Formula & Theory & d$_{min}$(adatom–Mg) at the saddle point of the lowest-energy hopping path [angstrom] & Δz from the clean surface's topmost atom, at the saddle point of the hop with the lowest activation energy [angstrom] & Unsigned Hirshfeld spin moment of the adatom in the transition state for the easiest hop [μ_B] \\
\hline
isolated Pd adatom on Mg(0001) & r2SCAN+rVV10 & 2.49 & 1.59 & 0.00 \\